Computed values

Compound & System & Functional & Remark & Share of the named motion in the band [%] \\
\hline
(2×1) reconstruction of clean Si(001) & band of the rock of CH3 bonded to Si (mixed with the twist of SiH2 bonded to C and Ge; the higher in wavenumber of 2 such; one mode per cell) at the reacting site after the step SiH3CH3(g) → SiH2CH3* + H* (at neighbouring atoms of two dimers in one row (bare Si and bare Ge)), 2.4 nm² per periodic cell & r2SCAN+rVV10 & the product may have lower forms & 70 \\
α-cristobalite SiO2(101) with 4.9 single silanols per nm² & band of the bend of CH bonded to two C and Ru (mixed with the C-C stretch of CH bonded to two C and Ru; the highest in wavenumber of 5 such; 2 modes per cell) at the reacting site after the step O-H* + RuCp2 → O-Ru(C5H5)* + CpH, 1.6 nm² cell & r2SCAN+rVV10 & the product may have lower forms & 52 \\
hydroxyl-terminated α-Al$_{2}$O$_{3}$(0001) (15.3 μ-OH/nm²) & band of the Al-O stretch of OH bonded to two Al and Hf (mixed with the motion of the slab's own bonds; Hf-O stretch of OH bonded to Hf; one mode per cell) at the reacting site after the step O-HfCl3* + H2O → O-HfCl2(OH)* + HCl (earlier: HfCl4 binds at O-H and loses Cl as HCl), 1.4 nm² per periodic cell & r2SCAN+rVV10 & the product may have lower forms; less sure, as it couples to atoms that were held & 21 \\
β-Si$_{3}$N$_{4}$(0001) with NH$_{2}$ and NH coverages of 6.0 and 6.0 nm⁻² & band of the skeletal bend at C bonded to Mo and O (mixed with the skeletal bend at Mo bonded to five C and N; the higher in wavenumber of 2 such; 2 modes per cell) at the reacting site after the step Mo(CO)6 → Mo(CO)5* + CO, 1.5 nm² per periodic cell & r2SCAN+rVV10 & the product may have lower forms & 61 \\
hydroxylated monoclinic HfO$_{2}$($\bar{1}$11) with terminal OH, bridging OH and H$_{2}$O densities of 2.3, 2.3 and 2.3 nm⁻² respectively & band of the bend of OH bonded to Hf (3 modes per cell), 1.3 nm² per periodic cell & r2SCAN+rVV10 & - & 65 \\